DFT results

the gas-phase reaction InH3(OH2) → InH3 + H2O was studied in CCSD(T)//PBE0-D3(BJ), where its bond dissociation enthalpy at 298 K equals 42.5 kJ/mol.